{"formula": "α-Al2O3", "sg": "R-3c", "case": "Bi replacing Al, total spin moment of 0 μB in the +2 charge state and 1 μB in the +1 charge state", "xc": "DFT (r2SCAN)", "remark": "such values missed their lab check", "PL band width W(0 K) for electron capture by the +2 state [eV]": 0.68}